First-principles data

According to r2SCAN, Ir2RhSc4 (#166) (remark: metallic, and in good metals electrons carry most of the heat) has an electronic part of the thermal conductivity at 300 K derived from the electrical resistivity via the W–F law of 32 W/mK, a Pugh's ratio B/G of 2.71, a longitudinal acoustic velocity of 4.81 km/s, a transverse sound velocity of 2.39 km/s, an average sound velocity of 2.68 km/s, a TD of 302 K and a κ_min of 0.76 W/mK.
According to r2SCAN, La2Y3Ru2 (C2/m) has an elastic constant C46 of 0.4 GPa.
According to r2SCAN, Zn5CuNi6 (#71) has a Ni–Zn nearest-neighbor distance of 2.45 angstrom and a Ni–Cu nearest-neighbor distance of 2.48 angstrom.
At the r2SCAN+rVV10 level, C3H9Cl2PPt (#14) shows an electric field gradient (EFG) Vzz at phosphorus nuclei of -2.58 ×10²¹ V/m² and an electric field gradient asymmetry η at the phosphorus nucleus of 0.24.